{"formula": "alpha-samarium metaborate", "xc": "r2SCAN", "highest polar longitudinal frequency [cm-1]": 1577}
{"formula": "orthorhombic VP2O7", "sg": "Fdd2", "xc": "r²SCAN+U and HSE06", "highest polar longitudinal frequency [cm-1]": 1368}
{"formula": "Ba3SrNb2O9", "sg": "P63/m", "xc": "r2SCAN", "highest polar longitudinal frequency [cm-1]": 786}
{"formula": "SnIrSe", "sg": "P21/c", "xc": "r2SCAN", "highest polar longitudinal frequency [cm-1]": 258}
{"formula": "half-Heusler LiMgBi", "xc": "r²SCAN and r²SCAN+rVV10", "highest polar longitudinal frequency [cm-1]": 279}
{"formula": "orthorhombic MgCdO2", "sg": "Pmmn", "xc": "r2SCAN", "highest polar longitudinal frequency [cm-1]": 623}
{"formula": "monoclinic Rb2CdP2O7", "sg": "P21/c", "xc": "r2SCAN", "highest polar longitudinal frequency [cm-1]": 1212}
{"formula": "Ag2MgSiSe3S", "sg": "Cm", "xc": "r2SCAN", "highest polar longitudinal frequency [cm-1]": 496}
{"formula": "CdI2-type magnesium diiodide", "xc": "r²SCAN and r²SCAN+rVV10", "highest polar longitudinal frequency [cm-1]": 291}
{"formula": "rhombohedral SnGe7Te8", "sg": "R3m", "xc": "r²SCAN and r²SCAN+rVV10", "highest polar longitudinal frequency [cm-1]": 181}
{"formula": "monoclinic FeV2O6", "sg": "C2/c", "xc": "r²SCAN+U and HSE06", "highest polar longitudinal frequency [cm-1]": 1011}
{"formula": "Mg4P6N12Te", "sg": "I-43m", "xc": "r2SCAN", "highest polar longitudinal frequency [cm-1]": 1169}
{"formula": "triclinic TlC6OF5", "sg": "P-1", "xc": "r²SCAN and r²SCAN+rVV10", "highest polar longitudinal frequency [cm-1]": 1665}
{"formula": "Cu3Mo2O10", "sg": "P21/c", "xc": "r²SCAN and HSE06", "highest polar longitudinal frequency [cm-1]": 979}
{"formula": "orthorhombic SrAu2SiSe4", "sg": "I222", "xc": "r²SCAN and r²SCAN+rVV10", "highest polar longitudinal frequency [cm-1]": 420}
{"formula": "monoclinic V5O12", "sg": "C2", "xc": "r²SCAN+U and HSE06", "highest polar longitudinal frequency [cm-1]": 1074}
{"formula": "trigonal AgMgCrF6", "sg": "P-31c", "xc": "r²SCAN+U and HSE06", "highest polar longitudinal frequency [cm-1]": 616}
{"formula": "cubic cesium heptafluoroxenate(VI)", "sg": "P213", "xc": "r2SCAN", "highest polar longitudinal frequency [cm-1]": 568}
{"formula": "hexagonal lithium zinc antimonide", "sg": "P63mc", "xc": "r2SCAN", "highest polar longitudinal frequency [cm-1]": 266}
{"formula": "YCu3(OH)6Cl3", "sg": "P-3m1", "xc": "r²SCAN and HSE06", "highest polar longitudinal frequency [cm-1]": 3599}
{"formula": "monoclinic Cu2ZrSeS2", "sg": "C2/m", "xc": "r2SCAN", "highest polar longitudinal frequency [cm-1]": 373}
{"formula": "monoclinic SrCa2CoF8", "sg": "P2/m", "xc": "r²SCAN+U and HSE06", "highest polar longitudinal frequency [cm-1]": 464}
{"formula": "K2MnP2S6", "sg": "P21/c", "xc": "r²SCAN+rVV10 and HSE06", "highest polar longitudinal frequency [cm-1]": 643}
{"formula": "monoclinic Sb4O5Br2", "sg": "P21/c", "xc": "r2SCAN", "highest polar longitudinal frequency [cm-1]": 857}